Calculated properties

HSE06 predicts that a neutral Sc vacancy (site 3 of 3) in Sc5In3N8 in Amm2 (supercell size: 32 atoms) (remark: doubtful: the cells may be in different spin or electronic states, so their differences needn't come from the stated change) has a computed maximum gap around the Fermi energy of 2.006 eV, a total spin magnetic moment of the cell of 3 μ_B and a maximum local spin moment of 0.318 μ_B.
LDA predicts that P substituting for Te (site 1 of 2) in Al2Te2BrI in Cm (1 in 12) has a computed maximum gap around the Fermi energy of 1.771 eV and a computed occupied-unoccupied gap of 0.000 eV.
LDA predicts that a neutral vanadium vacancy in Au3VSe4 in P-43m (supercell size: 32 atoms) has a computed maximum gap around the Fermi energy of 0.532 eV and a computed occupied-unoccupied gap of 0.000 eV.
LDA predicts that an As-on-N substitution (6-fold site) in Sr2BN2F in Pnma (substitution level 1/16) has a computed maximum gap around the Fermi energy of 2.121 eV and a computed occupied-unoccupied gap of 2.121 eV.